Calculated properties

| Crystal | Space group | System | Functional | Result |
|---|---|---|---|---|
| YPd2Al | P63/mmc, No. 194 | at 9 GPa | SCAN | average DOS within approximately ±0.2 eV of the Fermi level 0.531 states/eV per atom |
| Pd2Au | I4/mmm, No. 139 | - | PBEsol | average DOS within approximately ±0.2 eV of the Fermi level 1.353 states/eV per atom; avg. Fermi velocity v_F 3.049 10⁵ m/s |
| ordered Tl2S0.5Se0.5 | C2/m, No. 12 | - | rVV10 | average DOS within approximately ±0.2 eV of the Fermi level 0.063 states/eV per atom; Hill shear modulus 9.74 GPa; VRH Young's modulus 25.59 GPa; polycrystalline Poisson's ratio ν (Hill average) 0.314; longitudinal acoustic velocity (polycrystalline average) 2.124 km/s; transverse elastic wave velocity in the polycrystal 1.106 km/s |
| ScRuCo2C | P4/mmm, No. 123 | +1% biaxial strain parallel to (001) | r2SCAN | average DOS within approximately ±0.2 eV of the Fermi level 0.387 states/eV per atom; spin polarization near the Fermi level -11.45 %; max. atomic spin moment m_s 1.085 μB; strain energy E_s 2.977 meV per atom; mean in-plane stress σ_∥ (positive = tensile) 4.104 GPa |
| HfVW2 | F-43m, No. 216 | - | PBEsol | average DOS within approximately ±0.2 eV of the Fermi level 1.195 states/eV per atom; avg. Fermi velocity v_F 4.877 10⁵ m/s; Hill shear modulus 73.56 GPa; VRH Young's modulus 198.7 GPa; second-order elastic constant C11 336.7 GPa; second-order elastic constant C12 164.2 GPa |
| MgSi5 | P-6m2, No. 187 | - | r2SCAN | average DOS within approximately ±0.2 eV of the Fermi level 0.370 states/eV per atom; direction-averaged ω_p 12.44 eV; intraband plasma frequency ω_p (E ∥ ab) 13.41 eV; unscreened plasma frequency along c 10.23 eV; product of resistivity and electron mean free path, averaged over directions 5.010 10⁻¹⁶ Ω m²; basal-plane ρλ 4.460 10⁻¹⁶ Ω m² |
| PdAuNiSn2 | P3m1, No. 156 | +1% biaxial strain parallel to (10-10) | HSE06 | average DOS within approximately ±0.2 eV of the Fermi level 0.268 states/eV per atom; strain energy E_s 1.911 meV per atom; mean in-plane stress σ_∥ (positive = tensile) 1.546 GPa |
| Fe6ZnGe | P4/mmm, No. 123 | +1.6% biaxial strain parallel to (001) | PBEsol+SOC | average DOS within approximately ±0.2 eV of the Fermi level 0.514 states/eV per atom; max. atomic spin moment m_s 2.463 μB; max. abs. orbital moment on a single atom 0.064 μB |